Calculated properties

[RPBE] CoSi2 in Fm-3m, added Ni atom, having taken the site of one Co, which it pushed off (remark: not checked against measurements; a lower pair with a displaced host atom isn't counted): formation energy relative to that of Ni's most stable site (extreme Co-rich limit, where a native defect costs no energy) = 0.09 eV, formation energy relative to that of Ni's most stable site (extreme Si-rich limit, where a native defect costs no energy) = 1.00 eV, formation energy relative to that of Ni's most stable site (chemical potentials midway between their two extremes) = 0.55 eV